With r²SCAN, we obtain for orthorhombic ZrSiO4 (zirconium silicate) (Cmmm) an E_form of -3.12 eV atom⁻¹. When ZrSiO4 (zircon, I41/amd) is measured, the formation enthalpy is -2033.4 kJ/mol. Calculations on cubic AlF3 (aluminum fluoride) (Pm-3m) with r²SCAN yield an effective mass of electrons of 0.57 m_e. Calculations on cubic AgAl2Ti (Fm-3m) with RPBE yield a computed energy band gap of 0.00 eV. Calculations on monoclinic IrNiPt2Si4 (Pm) with MACE-MPA-0 (machine-learned potential) yield a min. optical phonon freq. at Γ (imag. as negative) of 64.82 cm^-1. With PBE, we obtain for Ga5AlN5P (P3m1) a computed energy band gap of 0.00 eV. With PBEsol, we obtain for an isolated sheet of Cd2SSe a ⟨d_NN⟩ of 2.671 Å, a thickness between the outermost atoms of 3.138 Å, a unit-cell parameter a of 3.803 Å and an average nearest-neighbor distance at the 3-coordinate Cd site of 2.706 Å. Calculations on rhombohedral AlGaLu2O6 (R3) with PBEsol yield an E_form of -3.15 eV atom⁻¹. With MACE-MPA-0+D3(BJ) (machine-learned potential), we obtain for trigonal AlGa2N3 (P3m1) (+3% (0001) biaxial strain) a total energy per atom referenced to zero strain of 24.62 meV/atom and a ⟨σ_∥⟩ (tension positive) of 11.42 GPa. Calculations on cubic YSb (yttrium antimonide) (Fm-3m) (at the lattice parameters of YAs) with LDA yield a D(E) averaged from about 0.2 eV below to about 0.2 eV above E_F of 0.156 states/eV per atom, an average band velocity magnitude at E_F of 8.227 10⁵ m/s, a Hill-averaged shear modulus G_H of 55.18 GPa, a VRH Young's modulus of 146.6 GPa, a c11 of 364.1 GPa and a c12 of 31.96 GPa. With PET-OMAD-S (machine-learned potential), we obtain for monoclinic AlN4WZr2 (Cm) a min. optical phonon freq. at Γ (imag. as negative) of 124.2 cm^-1. Calculations on WMoCo6 (P-6m2) (+1.8% shear strain between [1-100] and [0001]) with PBEsol yield a D(E) averaged from about 0.2 eV below to about 0.2 eV above E_F of 0.787 states/eV per atom, a spin polarization near the Fermi level of -6.37 %, a largest atomic spin magnetic moment of 0.307 μ_B, a total energy per atom referenced to zero strain of 1.505 meV/atom and a shear stress τ of 2.388 GPa. With PBE, we obtain for orthorhombic AgGeNaO3 (Pmm2) a V/N of 14.9 A^3/atom.